First-principles data

## Ge2BiSbTe5 in Cm
LAK results
remark: doubtful: it includes the strain energy of another functional's geometry
energy of mixing from Ge2Sb2Te5 and Ge2Bi2Te5 in the Cm structure: 4.250 meV/atom

## Ge4BiSb3Te10 in Pm
revPBE results
remark: doubtful: it includes the strain energy of another functional's geometry
energy of mixing from Ge2Sb2Te5 and Ge2Bi2Te5 in the Cm structure: 1.584 meV/atom